adlayer of CHC on Al/Cu-terminated η2-CuAl(001) (axes b < c < a), in-plane cell area 1.23 nm²; rev-vdW-DF2; work function of the adsorbate-covered surface at 0.8 per nm² 3.99 eV; average net Bader charge on each adsorbate at 0.8 nm^-2 -1.06 e